DFT results

With r²SCAN, we obtain for ordered Mo₀.₇₅W₀.₂₅N (P6̄m2) ([112̄0] axis strained uniaxially by +0.8%) a computed band gap of 0.0 eV. Calculations on NbTe₄W (P2/m) with rVV10 yield a lowest optical phonon at the zone centre (negative if imaginary) of -57.80 cm⁻¹. With HSE06, we obtain for HfIn₄Ta (P4/mmm) (ε_biax = -2% in the (001) plane) (remark: without LO-TO splitting) a highest zone-center phonon of 168 cm⁻¹. Calculations on Mg2VN3 (C2/c) with rev-vdW-DF2 yield a hole mass (harmonic mean over directions) of 0.487 m_e.